DFT results

[r²SCAN] La3Pt3In2Ga (space group Amm2, #38): average distance from Ga to its 12 nearest neighbors = 3.147 Å